We ran ωB97X-D3(BJ) on gaseous Cu(nacnac)(N2) (name: (N,N'-dimethyl-2,4-pentanediiminato)(dinitrogen)copper) and found that its shortest centre–ligand Cu–N bond distance is 1.878 Å, its maximum centre-to-ligand Cu–N distance is 1.931 Å, its θ_min(N–Cu–N) is 103 deg and its largest nitrogen–copper–nitrogen bond angle is 128 deg.
We ran ωB97X-D3(BJ) on gaseous Cu(nacnac)(NCMe)⁻ (doublet, anion of: (acetonitrile)(N,N'-dimethyl-2,4-pentanediiminato)copper) (remark: the ion is at best metastable) and found that its shortest centre–ligand Cu–N bond distance is 2.017 Å, its maximum centre-to-ligand Cu–N distance is 2.759 Å, its θ_min(N–Cu–N) is 95 deg and its largest nitrogen–copper–nitrogen bond angle is 161 deg.
We ran ωB97X-D3(BJ) on gaseous Cu(nacnac)(OH2)⁻ (doublet, in loosely held pieces, anion of: aqua(N,N'-dimethyl-2,4-pentanediiminato)copper) (remark: the ion is at best metastable) and found that its minimum interatomic separation between Cu and N is 1.998 Å and its d(Cu–O) is 3.621 Å.